Calculated properties

H2O adsorbed on fluorinated MgO(111), with 13.1 bridging F per nm², intact molecule, surface coverage 1.09 nm^-2 by rev-vdW-DF2//r2SCAN+rVV10 (remark: not checked against measurements) -> E_slab+ads − E_slab − E_ads,free -0.09 eV